{"compound": "sodium strontium sulfide Na2SrS2", "space_group": "P-3m1", "method": "DFT-PBEsol", "remark": "without LO-TO splitting", "highest-frequency Γ mode without LO–TO splitting [1/cm]": 231}
{"compound": "SnHgTeSe", "space_group": "Cm", "method": "DFT-r2SCAN", "CBM effective mass [m_0]": 0.36}
{"compound": "Be2Si2P3As", "space_group": "C2", "method": "DFT-HSE06", "theoretical energy gap [eV]": 1.65}
{"compound": "Ga3NP2", "space_group": "I-4m2", "system": "uniaxial strain ∥ [001]: -1%", "method": "DFT-r2SCAN", "strain-induced change in total energy [meV atom⁻¹]": 0.609, "σ_uniaxial (tensile > 0) [GPa]": -1.122}